Computed values

According to PBEsol+DMFT, LaRuAsO [P4/nmm, #129] has a largest lasting magnetic moment of any d shell in the paramagnetic regime of 0.091 Bohr magnetons, a highest instantaneous on-site magnetic moment of the d electrons of 1.478 Bohr magnetons and a ratio of the quasiparticle effective mass to the band mass of 1.139.